Simulation summary

According to GGA-PBEsol, Li4BaSrO4 (C2/m) (remark: doubtful: the cell and its end members may not have kept one structure) has a ΔE_mix vs. P-3m1 Li2SrO2 and P-3m1 Li2BaO2 of 10.02 meV/atom.